- iron(III) selenide (Fe2Se3) (R-3c, rhombohedral): PET-OMat-S (machine-learned potential) (remark: without LO-TO splitting) highest optical phonon frequency at Γ 279 cm-1
- SrAgSn (P6_3/mmc, hexagonal), keeping the BaAgSn lattice: rev-vdW-DF2 density of states within about 0.2 eV of the Fermi energy 0.957 states/eV per atom
- delta′-dititanium nitride (I4_1/amd, tetragonal): LDA density of states within about 0.2 eV of the Fermi energy 0.433 states/eV per atom
- Sc3SnO (Pm-3m): LDA heat of formation -1.8 eV/atom